## AgRuO3 (Pmmm)
DFT-r2SCAN results
ε_1 at 633 nm: -3.1
imaginary dielectric function ε_2(633 nm): 7.3

## Cu3Al (P4/mmm)
DFT-r2SCAN results
ε_1 at 633 nm: -8.9
imaginary dielectric function ε_2(633 nm): 1.8

## CaNi5Sb3 (Cmcm)
DFT-r2SCAN results
ε_1 at 633 nm: -6.1
imaginary dielectric function ε_2(633 nm): 15

## Ti6Pt7Ga16 (Fm-3m)
DFT-r2SCAN results
ε_1 at 633 nm: 4.9
imaginary dielectric function ε_2(633 nm): 30